First-principles data

When a surface Y atom (bonded to 5 O, and to O of the adsorbate; 1.0 Å below the adsorbate-free surface's top heavy atom) beside intact adsorbed MoO2Cl2 on bare bixbyite Y2O3(111) (coverage 0.52 per nm²) is calculated with PBEsol ΔSCF on r2SCAN+rVV10 geometries (remark: its lab check passed, but had no case like this; partly dissociated, with a bond stretched by over 18%; its calibration, in a metal, may not carry over; at best metastable, as a reacted form is lower; less sure for a transition metal in a compound), the core-level Y 3d5/2 binding energy (from the vacuum level of the adsorbate-free surface, calibrated to one measured line) is 161.11 eV.